Simulation summary

Calculations on the ordered Hf0.5Ti0.5O2(001) surface (P2/c, monoclinic) (d_slab = 7.6 Å) with PBEsol0 yield a calculated band gap of 4.80 eV. In experiments on Hf0.5Ti0.5O2 (orthorhombic, Pbcn), the optical gap is 3.42 eV (film, as deposited, indirect allowed transition, XPS Hf:Ti 0.48:0.52, optical absorption).